First-principles data

Q: What does r2SCAN+rVV10 give for a 3-atom Sn nanocluster on a single-layer 1T-SnS<sub>2</sub> nanosheet (lowest in energy among the flat-lying isomers)?
A: The minimum Sn-Sn interatomic distance in the cluster is 3.02 Å, the distance to the nearest surface S atom is 2.51 Å, the net Bader charge of the cluster is 1.57 e, the Σm_Hirshfeld over the cluster atoms (spin only) is 0.0 μ_B and the cluster–support adhesion energy, E<sub>adh</sub> (gas-phase cluster fixed in the adsorbed geometry as reference, positive for binding) is 3.03 eV.